DFT results

When AgAlGaS₃Br (space group Pm, monoclinic) (2 + 2 superlattice) is calculated with r²SCANh, the calculated electronic band gap is 2.68 eV.
When Zn₂STe (space group I4̄2d, tetragonal) is calculated with hybrid DFT (HSE06), the average volume per atom is 24.1 Å³/atom.